DFT results

| Compound | System | Method | Remark | Result |
|---|---|---|---|---|
| SiCl2I2 adsorbed on Si-terminated TaSi2(10-12) | - | rev-vdW-DF2 | - | shortest I–Ta bond length between adsorbate and surface 3.00 Å; internal Cl-Si bond length of the adsorbate 2.05 Å; maximum Si-I bond length within the adsorbate 2.56 Å |
| EtI adsorbed on bare θ-TaN(0001), ending in Ta | molecular adsorption, coverage 1.12 nm⁻² | rev-vdW-DF2 | the surface is metastable, as it has a lower form; at best metastable, as a reacted form is lower in r2SCAN+rVV10 | shortest bond from adsorbate I to surface Ta 2.81 Å |